Calculated properties

compound & space group & system & method & result \\
\hline
WC-type MoN & P-6m2 & Sb substituting for Mo, 5.56% Sb & r2SCAN+SOC & density of states within about 0.4 eV of the Fermi level 0.524 states/eV per atom \\
Nb14WFe & P4/mmm & neutral Nb vacancy (site 1 of 5), 32-atom cell & HISS & density of states within about 0.4 eV of the Fermi level 0.888 states/eV per atom \\
Fe5CoNi4 & P4/m & (101) surface, 8.9 Å film & SevenNet-l3i5 (machine-learned potential) & surface energy 2.35 J/m² \\
GdCu & - & thin (110)-oriented layer, thickness ~12 Å, Ag replacing the outermost Cu atoms & PBEsol & work function 3.27 eV \\
Pd8AgTe2 & C2/m & - & LDA & density of states within about 0.4 eV of the Fermi level 0.551 states/eV per atom \\
W3CrB4 & P1, No. 1 & B-site Ga (Ga_B) (site 4 of 4), substituted fraction x = 1/16 & LDA & density of states within about 0.4 eV of the Fermi level 0.431 states/eV per atom \\
InGa2AlP4 & Pm, No. 6 & In-site Hg (Hg_In), substituted fraction x = 1/4 & PET-MAD-S 1.6 (machine-learned potential) & substitution energy 1.32 eV \\
PdSn(11-20) & P63/mmc, No. 194 & film thickness 8.1 Å & PBEsol & surface energy 1.19 J/m² \\